Simulation summary

wurtzite AlN (P63mc), Zn on Al's site, in its lowest form at each charge by r²SCAN (remark: one charge would lose its carrier to a band; not checked against measurements) -> transition level above valence band (+1/0) -0.10 eV, pressure coefficient of the transition level's height above the valence band (+1/0) -2 meV/GPa, pressure coefficient of the transition level's depth below the conduction band (+1/0) 44 meV/GPa
gallium on the boron site in freestanding monolayer h-BN by dielectric-dependent range-separated hybrid r²SCAN (remark: such values missed their lab check) -> transition level above valence band (0/-1) 5.60 eV, transition level relative to the vacuum level (0/-1) -2.24 eV
rutile germanium dioxide, gallium on the germanium site (Ga(Ge)), in its lowest form at each charge by HSE (remark: not checked against measurements) -> transition level above valence band (0/-1) 0.24 eV, pressure coefficient of the transition level's height above the valence band (0/-1) -5 meV/GPa, pressure coefficient of the transition level's depth below the conduction band (0/-1) 58 meV/GPa
Zn on Sn's site in free-standing monolayer SnO by r²SCAN+rVV10 (remark: such values missed their lab check) -> transition level above valence band (+1/0) -0.32 eV, transition level below conduction band (+1/0) 3.73 eV, transition level relative to the vacuum level (+1/0) -6.17 eV, transition level above valence band (0/-1) 2.88 eV, transition level below conduction band (0/-1) 0.53 eV, transition level relative to the vacuum level (0/-1) -2.97 eV
hexagonal lanthanum oxide (P-3m1, no. 164), interstitial nickel (Ni(i)) by r²SCAN with HSE06 band edges (remark: a lower state may be missing; less sure for a partly filled d or f shell; r2SCAN misplaces the host's 4f levels; an unsure finite-size correction; the carriers may be the host's own; a charge may not be stable; the host's gap may be too narrow) -> transition level above valence band (+4/+3) 0.68 eV, transition level below conduction band (+4/+3) 4.60 eV
monoclinic InAl7N8 (Cm, no. 8), cadmium on the aluminum site (Cd(Al)), an ordered alloy, on the 2a site with 4 N neighbours at a mean 1.91 Å by r²SCAN with HSE06 band edges + a polaron self-interaction correction (remark: may be too deep; the host's gap may be too narrow; this method missed its lab check) -> transition level above valence band (0/-1) 1.13 eV, transition level below conduction band (0/-1) 3.40 eV
wurtzite cadmium selenide, antimony on the selenium site (Sb(Se)) by DD-RSH-CAM (remark: spin-orbit coupling matters here, and is left out; this method missed its lab check) -> transition level above valence band (+3/0) 0.59 eV, transition level below conduction band (+3/0) 1.52 eV, transition level above valence band (0/-1) 1.20 eV, transition level below conduction band (0/-1) 0.91 eV
single Sn atom inserted into an amorphous SiN:H network with 20 at.% H, mean over cells' lowest sites by DD-PBE0 on r²SCAN geometries (remark: not checked against measurements; the glass is a bond-switching model; the guest binds to a flaw of the glass in some cells) -> transition level above valence band (+4/+2) 0.80 eV, transition level above valence band (+2/0) 2.71 eV